* gaseous PbBr⁻, triplet, anion of: lead monobromide: ωB97X-D3(BJ) Pb–Br distance 2.745 angstrom